MoCa₂SeO₈ [I4̄, tetragonal], +5.4% shear strain between [110] and [001] by DD-RSH-CAM → computed band gap Eg 7.23 eV
CsFeSb (cesium iron antimonide) [P4/nmm, tetragonal] by r2SCAN+rVV10 (remark: doubtful: it includes the strain energy of another functional's geometry) → formation energy from the elements -0.10 eV atom⁻¹